DFT results

DFT (LDA) run on HfZr3O8 (Pm), -1.2% biaxial strain in the (001) plane finished: harmonic average of the effective mass of holes over crystal directions = 2.027 m_0
DFT-PBE run on rhombohedral ordered In0.5Ga0.5AlO3 (R3, rhombohedral) (remark: doubtful) finished: harmonic average of the effective mass of holes over crystal directions = 1.788 m_0
revTPSS run on rhombohedral ScYB2S6 (R-3, rhombohedral) finished: harmonic average of the effective mass of holes over crystal directions = 0.625 m_0
PBEsol+D3(BJ) run on trigonal AlBN2 (P3m1, trigonal), uniaxially strained by -3% along [11-20], zero transverse strain finished: harmonic average of the effective mass of holes over crystal directions = 0.870 m_0, E_strained − E_unstrained = 11.18 meV per atom, σ (uniaxial, tension positive) = -15.20 GPa
DFT-PBEsol run on rhombohedral Ti2BiLiO6 (R3, rhombohedral), +3% (0001) biaxial strain, out-of-plane dimension fixed (remark: doubtful) finished: harmonic average of the effective mass of holes over crystal directions = 2.520 m_0
DFT-PBEsol run on orthorhombic VCu2KSe4 (Ama2, orthorhombic), -3% (100) biaxial strain, out-of-plane dimension fixed (remark: doubtful) finished: harmonic average of the effective mass of holes over crystal directions = 0.860 m_0
DFT-PBE run on InScO3 (P3m1) (remark: doubtful) finished: harmonic average of the effective mass of holes over crystal directions = 1.305 m_0
mBJ run on orthorhombic Al2YSc3N6 (Pmm2, orthorhombic) finished: harmonic average of the effective mass of holes over crystal directions = 0.449 m_0
DFT (LDA) run on trigonal ordered Ga0.5Al0.5As (P3m1, trigonal) finished: harmonic average of the effective mass of holes over crystal directions = 0.147 m_0
AM05 run on α-Ga2O3 (R-3c, rhombohedral), uniaxial strain ∥ [0001]: -1% finished: harmonic average of the effective mass of holes over crystal directions = 1.410 m_0
DFT-PBEsol run on orthorhombic K2TeOF4 (Cmcm, orthorhombic) (remark: doubtful) finished: harmonic average of the effective mass of holes over crystal directions = 5.773 m_0
DFT-PBE run on B-Nb2O5 (C2/c, monoclinic), uniaxially strained by +1.6% along [010], zero transverse strain finished: harmonic average of the effective mass of holes over crystal directions = 2.950 m_0